Q: What does r2SCAN+rVV10 give for CuTeSe2 (Cm)?
A: The distance between the nearest copper and selenium atoms is 2.35 Å and the distance between the nearest tellurium and selenium atoms is 2.56 Å.